Simulation summary

orthorhombic Ni8Sn2Sb [#71], (001) facet, t_film = 16.4 Å; r2SCAN+rVV10; density of states within about 0.2 eV of the Fermi energy 0.737 states/eV per atom
monoclinic MnSnSe4 [#12], 2D slab, layer number N = 1; r2SCAN (remark: doubtful: the average over energy may be far from the value at the Fermi level itself, and can even change the other way); density of states within about 0.2 eV of the Fermi energy 0.128 states/eV per atom; DOS spin polarization near EF 24.12 %
Ca3Mg2In2, slab cut parallel to the (001) plane, thickness: approx. 10 Å, indexing: ordered cell; HSE06; density of states within about 0.2 eV of the Fermi energy 0.482 states/eV per atom
monoclinic Ta4W3Mo4 [#12], (110) facet, t_film = 4.4 Å; PBEsol; density of states within about 0.2 eV of the Fermi energy 1.072 states/eV per atom
tetragonal Ti2MoGe2 [#127], (100) facet, t_film = 13.2 Å; r2SCAN+SOC; density of states within about 0.2 eV of the Fermi energy 0.677 states/eV per atom
ZrCu2Ga [P63/mmc], (10-10) surface, 10.8 Å film; HSE06; density of states within about 0.2 eV of the Fermi energy 0.310 states/eV per atom
tetragonal Ti2Co2Pd [#127], (100) facet, t_film = 6.7 Å; BEEF-vdW; density of states within about 0.2 eV of the Fermi energy 0.943 states/eV per atom
orthorhombic Fe4Co [#69], (001) facet, t_film = 9.9 Å; BEEF-vdW; density of states within about 0.2 eV of the Fermi energy 0.856 states/eV per atom; DOS spin polarization near EF -59.26 %; largest atomic spin magnetic moment 2.682 μB
cubic HfAu2Zn [#225]; PBEsol; density of states within about 0.2 eV of the Fermi energy 0.408 states/eV per atom; ⟨vF⟩ 7.267 10⁵ m/s
monoclinic Co4Al5Si [#12], (010) facet, t_film = 4.0 Å; PBEsol; density of states within about 0.2 eV of the Fermi energy 0.869 states/eV per atom
orthorhombic Hf2B3 [#63], (100) facet, t_film = 3.4 Å; r2SCAN; density of states within about 0.2 eV of the Fermi energy 0.426 states/eV per atom
trigonal Ru3Co2 [#164]; r2SCAN; density of states within about 0.2 eV of the Fermi energy 0.949 states/eV per atom; DOS spin polarization near EF -5.33 %; largest atomic spin magnetic moment 1.827 μB
NiCu5 [Amm2]; r2SCAN; density of states within about 0.2 eV of the Fermi energy 0.433 states/eV per atom
MoIr5 [C2/m], (010) surface, 7.7 Å film; HSE06; density of states within about 0.2 eV of the Fermi energy 0.753 states/eV per atom
tetragonal Zr3Fe [#123], (110) facet, t_film = 9.0 Å; HSE06; density of states within about 0.2 eV of the Fermi energy 0.729 states/eV per atom; DOS spin polarization near EF -18.60 %
Zr8NO2, slab cut parallel to the (10-10) plane, roughly 12 angstroms thick, using the ordered phase's crystallographic axes, outermost oxygen atoms replaced by carbon; r2SCAN; density of states within about 0.2 eV of the Fermi energy 0.661 states/eV per atom
orthorhombic Ag3GaAl2 [#59], (010) facet, t_film = 4.4 Å; PBEsol; density of states within about 0.2 eV of the Fermi energy 0.470 states/eV per atom
tetragonal Ta4Mo [#87], (100) facet, t_film = 18.2 Å; r2SCAN; density of states within about 0.2 eV of the Fermi energy 0.954 states/eV per atom
tetragonal TiPd4Ni3Ge4 [#111], (001) facet, t_film = 12.8 Å; r2SCAN; density of states within about 0.2 eV of the Fermi energy 0.627 states/eV per atom; DOS spin polarization near EF -1.92 %; largest atomic spin magnetic moment 0.515 μB
hexagonal SrPd2In [#194], (10-10) facet, t_film = 7.9 Å; MS1 (remark: doubtful); density of states within about 0.2 eV of the Fermi energy 0.518 states/eV per atom
orthorhombic SnSi4C [#44], (100) facet, t_film = 5.4 Å; LDA; density of states within about 0.2 eV of the Fermi energy 0.380 states/eV per atom
Ba2IrPdIn4 [Amm2], (110) surface, 9.8 Å film; r2SCAN+D3(BJ)-ATM; density of states within about 0.2 eV of the Fermi energy 0.563 states/eV per atom
Co2Ni, slab cut parallel to the (001) plane, film thickness ~10 Å, {100}-oriented with respect to the parent cubic axes, Fe in place of the outermost Co; PBEsol; density of states within about 0.2 eV of the Fermi energy 1.026 states/eV per atom; largest atomic spin magnetic moment 2.924 μB
AsTe2, slab cut parallel to the (0001) plane, around 11 Å in thickness; r2SCAN-L; density of states within about 0.2 eV of the Fermi energy 1.106 states/eV per atom
orthorhombic NbW [#65], (010) facet, t_film = 4.5 Å; LDA+SOC; density of states within about 0.2 eV of the Fermi energy 1.163 states/eV per atom
CoNi2Al2 [I4/mmm], (001) surface, 21.5 Å film; r2SCAN; density of states within about 0.2 eV of the Fermi energy 0.558 states/eV per atom
monoclinic AuAsTe [#8], (010) facet, t_film = 8.0 Å; r2SCAN; density of states within about 0.2 eV of the Fermi energy 0.321 states/eV per atom
orthorhombic PdZn5 [#38], (110) facet, t_film = 3.5 Å; HSE06 (remark: doubtful); density of states within about 0.2 eV of the Fermi energy 0.293 states/eV per atom
tetragonal Nb5Se4 [#87], (101) facet, t_film = 12.9 Å; HSEsol; density of states within about 0.2 eV of the Fermi energy 0.435 states/eV per atom
orthorhombic ordered Ni2Ge0.5Si0.5 [#31], (100) facet, t_film = 3.7 Å; r2SCAN; density of states within about 0.2 eV of the Fermi energy 0.946 states/eV per atom
tetragonal Ca2PtAu [#123], (110) facet, t_film = 12.4 Å; LDA (remark: doubtful); density of states within about 0.2 eV of the Fermi energy 0.453 states/eV per atom
rhombohedral Nb2W5 [#166]; r2SCAN+SOC; density of states within about 0.2 eV of the Fermi energy 0.384 states/eV per atom